r2SCAN+rVV10 gives TlSrO2Br (space group P21/m) a m_h* along b of 1.9 m_e, an out-of-plane hole effective mass (⊥ ab) of 5.6 m_e and a hole effective mass along the a axis of 34 m_e.